Computed values

1. gas-phase ligand-exchange reaction RuF5 + Al(CH3)2Cl → RuClF4 + Al(CH3)2F: CCSD(T)//ωB97X-D3(BJ) (remark: not checked against measurements) enthalpy change from reactants to products at 298 K -95.9 kJ/mol
2. protonolysis reaction In(CH3)3 + (CH3)2NNH2 → In(CH3N(CH3)NH)(CH3)2 + CH4 in the gas phase: ωB97M-V//ωB97X-D3(BJ) enthalpy change from reactants to products at 298 K -50.3 kJ/mol, ΔrG(100 °C, 1 bar) -33.2 kJ/mol, ΔrG(200 °C, 1 bar) -28.1 kJ/mol, ΔrG(300 °C, 1 bar) -22.8 kJ/mol, ΔrG(400 °C, 1 bar) -17.4 kJ/mol
3. the gas-phase oxidative addition RhH(PF3)3 + H2 → RhH3(PF3)3: PW6B95-D3(BJ)//ωB97X-D3(BJ) (remark: the same calculation in ωB97M-V missed its lab check on transition metals' reaction enthalpies) enthalpy change from reactants to products at 298 K -29.5 kJ/mol
4. the gas-phase insertion NiCl2 + SiF2 → Ni(SiClF2)Cl: ωB97M-V//ωB97X-D3(BJ) (remark: this method missed its lab check on transition metals' reaction enthalpies; the bond is only partly broken in the product) enthalpy change from reactants to products at 298 K -109.6 kJ/mol, ΔrG(100 °C, 1 bar) -48.8 kJ/mol, ΔrG(200 °C, 1 bar) -32.6 kJ/mol, ΔrG(300 °C, 1 bar) -16.6 kJ/mol, ΔrG(400 °C, 1 bar) -0.7 kJ/mol
5. insertion TiF4(g) + GeH2(g) → Ti(GeH2F)F3(g): PW6B95-D3(BJ)//ωB97X-D3(BJ) (remark: the same calculation in ωB97M-V missed its lab check on transition metals' reaction enthalpies; the bond is only partly broken in the product) enthalpy change from reactants to products at 298 K -50.4 kJ/mol
6. gas-phase ligand metathesis of dicarbonyl(cyclopentadienyl)ethylruthenium with GeH4 giving dicarbonyl(cyclopentadienyl)hydridoruthenium and GeH3CH2CH3: ωB97M-V//ωB97X-D3(BJ) (remark: not checked against measurements) enthalpy change from reactants to products at 298 K -51.3 kJ/mol, ΔrG(100 °C, 1 bar) -63.3 kJ/mol, ΔrG(200 °C, 1 bar) -66.7 kJ/mol, ΔrG(300 °C, 1 bar) -70.2 kJ/mol, ΔrG(400 °C, 1 bar) -73.8 kJ/mol
7. gas-phase ligand exchange MoH2(EtCp)2 + AlCl3 → MoH(EtCp)2Cl + AlHCl2: PW6B95-D3(BJ)//ωB97X-D3(BJ) (remark: not checked against measurements) enthalpy change from reactants to products at 298 K 73.0 kJ/mol
8. oxidative addition [Ir(Me-amd)(CO)2] + HI → [IrH(Me-amd)I(CO)2] in the gas phase, Me-amd: N,N'-dimethylacetamidinate: r2SCAN-D4//ωB97X-D3(BJ) (remark: the same calculation in ωB97M-V missed its lab check on transition metals' reaction enthalpies; the path may end in a higher isomer of the product) enthalpy change from reactants to products at 298 K -112.3 kJ/mol